Calculated properties

Compound & Case & Theory & Remark & Result \\
\hline
Ru growth on Ru(10-15) by thermal ALD with successive exposures to Ru(C$_6$H$_6$)(cyclohexa-1,3-diene), O$_3$ and H$_2$ & doses: 10 Pa for 2 s then 100 Pa for 10 s then 100 Pa for 10 s, with 5 s purges, chd: 1,3-cyclohexadiene & a mean-field microkinetic model on RPBE//rev-vdW-DF2 (worse than guessing on published processes) & this model missed its lab check; every site acts as a step edge in the model; the precursor already loosens a ligand as it lands; the model has no sink for the precursor's carbon, so any that stays limits growth; unlimited, CVD-like growth from an endless supply of gas; may be a numerical spike & net Ru GPC at 100 °C 35 atoms/nm² \\
thermal ALD of RuSi on Ru/Si-terminated CsCl-type RuSi(110) from Ru(Me-amd)2(CO)2, then SiH4, then H2 & doses: 10 Pa for 2 s then 100 Pa for 10 s then 100 Pa for 10 s, with 5 s purges, Me-amd: N,N'-dimethylacetamidinate & a mean-field microkinetic model on rev-vdW-DF2 (worse than guessing on published processes) & this model missed its lab check; growth from the precursor alone may be false; the model has no sink for the precursor's carbon, so any that stays limits growth; saturation is unsure, as dense layers rebuild the surface; no growth of RuSi, with solid Si3N4 favoured; that may be false, as this functional puts deposition too far uphill; not yet steady & net Ru GPC at 100 °C 0.016 atoms/nm²; net Si GPC at 100 °C 0.024 atoms/nm² \\